Computed values

compound & theory & remark & log10 of the desorption rate constant in s⁻¹ (200 °C) & log10 of the desorption rate constant in s⁻¹ (300 °C) & log10 of the desorption rate constant in s⁻¹ (400 °C) \\
\hline
Mo(CH2CHCH2)Cp(CO)2 adsorbed on Mo(111) & detailed balance with unit sticking on optB88-vdW//rev-vdW-DF2 & the same calculation in rev-vdW-DF2 missed its lab check on binding energies; some starts fell apart, so it may be short-lived & -19.5 & -12.5 & -7.7 \\